Computed values

- Na2Co2(C2O4)3·2H2O (space group P2_1/c): r2SCAN+U+rVV10 net spin moment 0.00 μB per atom